Simulation summary

r2SCAN+rVV10 gives a surface Mo atom (bonded to 10 Mo, and to Co of the adsorbate; 0.1 Å above the adsorbate-free surface's top heavy atom) beside the adsorbed product of the step CoCp(CO)2 → Co(C5H5)(CO)* + CO* on adsorbate-free Mo(110) (adsorbate coverage of 0.89 per nm²) (remark: the product may have lower forms) a minimum bond distance r<sub>min</sub>(Mo–Mo) of 2.65 Å, a longest Mo–Mo bond length of 3.28 Å and a surface–adsorbate Mo–Co bond length of 2.62 Å.